CsRbSc2O4 [P-6m2] was studied in r²SCAN, where its volume equals 15.4 Å3/atom.
Ga₅N₃Sb₂ [No. 160] was studied in PBEsol, where its volume equals 16.4 Å3/atom.
CaAsH [No. 11] was studied in PBEsol+D3 (remark: doubtful: the gap is so narrow that the bands may be crossed or inverted), where its calculated direct gap E_g,dir equals 0.347 eV.
CdLi₄N₂ [No. 166] was studied in HSE06, where its calculated energy band gap equals 1.45 eV.
NiV₂ [No. 69] was studied in r²SCAN-L, where its ΔE_f equals -0.13 eV per atom.
LuSc3O6 [R3] (on the lattice of LaSc3O6) was studied in HSE06, where its calculated direct gap E_g,dir equals 5.933 eV.
Zn₂Hg₂CdSe₅ [No. 160] (lattice fixed to that of CdHg₂Zn₂S₅) was studied in Stillinger-Weber (force field) (remark: without LO-TO splitting), where its highest phonon wavenumber at q = 0 (without LO–TO splitting) equals 355 1/cm.
Within HSE06, D03 AlCu₃ is found to have a density of states within about 0.2 eV of the Fermi energy of 0.211 states/eV per atom and a mean carrier speed at the Fermi energy of 14.95 10⁵ m/s.